tetragonal Ba₂HfS₄(001) contacted by tetragonal Mo₂N(001) / r2SCAN+rVV10 with HSE06 band edges (remark: this method failed a lab check: a barrier's change between two metals on one substrate) / electron barrier -0.68 eV / hole barrier 2.30 eV